We ran r2SCAN on hexagonal BaGeO<sub>9</sub>Si<sub>3</sub> (P-6c2, no. 188) and found that its ε<sub>s</sub> is 7.9.